Compound & Space group & Case & Functional & Remark & Result & lab value \\
\hline
(100) ordered In0.4Ga0.6Sb surface & No. 119 & 6.7 Å film & HSE06 & - & theoretical VBM–CBM gap 0.50 eV & bulk In0.4Ga0.6Sb (alloy, F-43m): band gap 0.4 eV (polycrystal, 300 K, electrical and optical) \\
(100) AgZn2BO4 surface & No. 121 & 7.1 Å film & r2SCAN & - & electron affinity (EA) 5.58 eV & - \\
Mg2PdGa8 & No. 123 & neutral Pd on the Mg site (PdMg), 33-atom cell & r2SCAN & - & average outward displacement of the defect's nearest neighbors -0.016 Å; maximum host-atom displacement Δr_max 0.203 Å & - \\
Ti3Ni4Si4 & No. 71 & - & PET-OMat-S (machine-learned potential) & - & polycrystalline shear modulus in the Voigt-Reuss-Hill approximation 90.91 GPa; Hill-averaged Young's modulus 230.3 GPa; Poisson's ratio (Hill) 0.267; polycrystalline longitudinal elastic wave velocity vl 7.090 km s⁻¹; transverse elastic wave velocity in the polycrystal 3.997 km s⁻¹; elastic-constant Debye temperature TD 562.7 K & - \\
Ta2Ru3Co3 & No. 99 & neutral Co vacancy defect (VCo) (next to 6 Co, 2 Ru and 4 Ta), 32-atom cell, from the pure elements & AM05 & doubtful: it includes the strain energy of another functional's geometry & E_f 2.48 eV & - \\
AgTeF6 & P-31c & O substituting for F, 1 in 24 & PBEsol & - & unit-cell parameter a 5.684 Å; c-axis lattice parameter 10.42 Å; mean dopant–nearest-neighbour distance 1.810 Å; relative variation of the volume per atom -1.835 % & - \\
lautite (CuAsS) & Pnma & Pb substituting for As, 1 in 16 & TM & doubtful: it includes the strain energy of another functional's geometry & ΔE_sub 0.17 eV & - \\
RhPtCu2 & No. 8 & - & PBEsol & - & electronic density of states near the Fermi level (within about 0.4 eV) 0.974 states/eV per atom & - \\